## CaTl2I4 in C2/m, -1.2% uniaxial strain along [010]
DFT-HSE06 results
calculated smallest direct gap: 3.547 eV

## Ti3Zn2Ge in P4/mmm
DFT-HSE06 results
calculated band gap: 0.0 eV

## CaGa2O4 in Fd-3m
HSE03 results
calculated smallest direct gap: 4.339 eV

## LaAcCs₂Se₄ in P2/m, #10
DFT-HSE06 results
formation energy: -2.0 eV per atom

## InAlSi₂O₇ in C2, #5
AM05 results
energy of mixing from In2Si2O7 and Al2Si2O7 in the C2/m structure: -7.838 meV/atom

## Ti3ReNi2 in P4/mmm, -1.5% uniaxial strain along [100]
DFT-r2SCAN results
remark: without LO-TO splitting
highest zone-center phonon: 306 cm⁻¹

## Ga₃AgAs₂Se₂ in P4̄m2, #115, (110) biaxial strain, ε = -1.2%
DFT-r2SCAN results
energy relative to the unstrained cell: 1.901 meV/atom
mean in-plane stress, positive in tension: -1.084 GPa

## Mg₃GeN₃ in R3̄, #148
HLE17 results
electron effective mass: 0.83 electron masses

## BeMgGeSiAs₄ in I4̄, #82, fixed MnBeGeSiAs₄ cell
SevenNet-0 (machine-learned potential) results
lowest optical phonon at the zone centre (negative if imaginary): 60.60 cm⁻¹

## CuZnSr₂As₂ in P6̄m2, #187
DFT-HSE06 results
remark: without LO-TO splitting
highest zone-center phonon: 239 cm⁻¹

## SnZnAs₂ in R3m, #160
DFT-PBEsol results
remark: without LO-TO splitting
highest zone-center phonon: 240 cm⁻¹

## ZnY₅ in P4/mmm, #123
r2SCAN+rVV10 results
density of states within about 0.4 eV of the Fermi level: 1.318 states/eV per atom

## Mo7Ge in Pm-3
MACE-MPA-0 (machine-learned potential) results
volume: 15 Å³ per atom

## CaAl in P63/mmc
DFT-r2SCAN results
volume: 32 Å³ per atom

## GaCdZr₄ in I422, #97, uniaxial [110] strain of +2%
DFT-PBEsol results
remark: without LO-TO splitting
highest zone-center phonon: 270 cm⁻¹

## B₂NP in P4̄m2, #115, biaxially strained by +3% in the (110) plane, cell otherwise fixed
DFT-PBEsol results
energy relative to the unstrained cell: 26.89 meV/atom
mean in-plane stress, positive in tension: 15.98 GPa